Calculated properties

cation-first MgCd3Se4/Ga3InAs4 interface with Ga3InAs4 under +1% strain
functional: DFT (PBEsol)
size of the barrier's strain: 3.66 %

cation-first InAs/Ga2In2PAs3 interface with Ga2In2PAs3 under +0.25% strain
functional: DFT (PBEsol)
size of the barrier's strain: 4.15 %

Al4AsSb3 on InSb at −1% strain, anion first
functional: DFT (PBEsol)
size of the barrier's strain: 6.90 %

cation-first GaIn3As4/Ga2AsSb interface with Ga2AsSb under +0.5% strain
functional: DFT (PBEsol)
size of the barrier's strain: 1.08 %